First-principles data

compound; theory; zero-point vibrational energy (ZPVE) correction at the penetration transition state, referenced to the free gas [eV]
free-standing graphene sheet with one Ne atom on it and a V6 pore (one missing hexagon) whose 6 edge atoms are replaced by O; r²SCAN+rVV10; 0.013